{"formula": "Ni2CrVO6", "sg": "R3", "xc": "r²SCAN+U", "total magnetic moment per atom [μB/atom]": 0.10}
{"formula": "ordered K0.5Na0.5P3", "sg": "P1", "xc": "DFT-r2SCAN", "total magnetic moment per atom [μB/atom]": 0.00}
{"formula": "HfZrWC3", "sg": "P3m1", "xc": "DFT-PBEsol", "total magnetic moment per atom [μB/atom]": 0.00}
{"formula": "LiLa3Y3Al3Se14", "sg": "P3", "xc": "r²SCAN+rVV10", "total magnetic moment per atom [μB/atom]": 0.00}
{"formula": "CsRb8AuO", "sg": "Cmcm", "xc": "DFT-r2SCAN", "total magnetic moment per atom [μB/atom]": 0.00}
{"formula": "K2NaSbSeS3", "sg": "P2_1", "xc": "r²SCAN+rVV10", "total magnetic moment per atom [μB/atom]": 0.00}
{"formula": "Li4B3C5", "sg": "Pmm2", "xc": "DFT-PBEsol", "total magnetic moment per atom [μB/atom]": 0.00}
{"formula": "Mg3GeSb4(BF4)4F18", "sg": "R-3", "xc": "r²SCAN+rVV10", "total magnetic moment per atom [μB/atom]": 0.00}
{"formula": "cadmium cyanamide", "sg": "P6_3/mmc", "xc": "r²SCAN+D4", "total magnetic moment per atom [μB/atom]": 0.00}
{"formula": "Li3Nb5O14", "sg": "R3", "xc": "DFT-HSE06", "total magnetic moment per atom [μB/atom]": 0.00}
{"formula": "Y8Pt8O27", "sg": "Pmm2", "xc": "DFT-r2SCAN", "total magnetic moment per atom [μB/atom]": 0.00}
{"formula": "Cs2Cu2TiSe4", "sg": "P4_2/mcm", "xc": "r²SCAN+rVV10", "total magnetic moment per atom [μB/atom]": 0.00}